Simulation summary

Sn-doped In2O3 (Ia-3, 4.8×10²⁰ cm⁻³, 1.56% of In sites substituted), ordered array of neutral impurities, 6 nearest-neighbor O, pure host's r2SCAN lattice, local symmetry -3, spin-orbit coupling neglected by r2SCAN meta-GGA (remark: not checked against measurements; another form is close in energy, and other methods may prefer it) => band velocity relative to the undoped band's (corrected for the array's band folding, at the Fermi surface) 1, spectral weight kept by the unfolded band (at the Fermi surface) 99 %, share of the band on Sn (at the Fermi surface) 1.3 %, share of the band on the replaced atom before doping (at the Fermi surface) 0.9 %